{"compound": "single Au adatom on a free monolayer of MoS2, with one top S in 16 missing", "system": "unreacted on the surface", "method": "HSE06+D3(BJ)//r2SCAN+rVV10", "remark": "the same calculation in r2SCAN+rVV10 missed its lab check", "binding energy relative to the free atom (positive = bound) [eV]": 3.40}
{"compound": "Pb-doped monoclinic Hf0.5Zr0.5O2 (P21/c) with Pb on 6.25% of cation sites and charge-compensating vacancies on 3.12% of O sites", "system": "fully relaxed, single Hf15Zr15Pb2O62 SQS", "method": "DFT-r2SCAN", "remark": "not checked against measurements", "energy difference from the polar Pca2_1 phase, E − E(Pca2_1) [meV per formula unit]": -27.8}
{"compound": "a-InGaZnO4 at a low density of 4.75 g/cm³", "system": "O atom (bonded to 1 In and 2 Ga; 3.09 Å from the defect) at an O vacancy holding one H (charge -1; as H on metal; the missing O was bonded to 2 In and 1 Ga; nearest metals Ga at 1.9 Å, In at 2.0 Å, In at 2.2 Å, Zn at 3.3 Å and Zn at 3.4 Å)", "method": "DFT-r2SCAN", "remark": "not checked against measurements; a learned potential made the glass; the structure isn't a minimum in HSE06; metals trap two of the electrons, and in HSE06 such forms are almost never as stable as charge +1; without the cell's charged background, about 0.2 eV higher per unit of positive charge; with the core hole its sign may differ", "initial-state O 1s core-level shift (CLS) from the mean O binding energy in the defect-free film [eV]": 0.01, "ΔEB(O 1s, initial state) with respect to the same site in the defect-free cell [eV]": 0.20}
{"compound": "elementary step HCOOH* → CHOH* + O* on Cl-covered Mo(110) with 5.3 preadsorbed Cl atoms per nm²", "system": "lateral cell area: 1.12 nm²", "method": "optB88-vdW//rev-vdW-DF2", "remark": "the same calculation in rev-vdW-DF2 missed its lab check on clean surfaces' barriers; the barrier may be too high, as the path starts above the reactants' lowest state; the layer rearranges into a higher form than its reference, and a lower one may exist", "reverse barrier referenced to the products adsorbed separately [eV]": 1.27, "ΔEa,app (covered − clean), with gas-phase reference states [eV]": 0.62}